Computed values

Compound & System & Method & Remark & Decadic logarithm of the barrier-crossing frequency per vacant site in s⁻¹ from the gas at 1 Torr and 25 °C & Decadic logarithm of the barrier-crossing frequency per vacant site in s⁻¹ from the gas at 1 Torr and 250 °C & Decadic logarithm of the barrier-crossing frequency per vacant site in s⁻¹ from the gas at 1 Torr and 600 °C \\
\hline
pristine MgO(100) & etch step CF4(g) → CF3 (on 1 Mg and 1 O) + F (on 1 Mg), with the surface's Mg-O parted (CF4 breaking its C-F bond), 1.41 nm² supercell & transition-state theory on RPBE//r²SCAN+rVV10 & not checked against measurements; a lower path may exist & -44.3 & -24.6 & -13.8 \\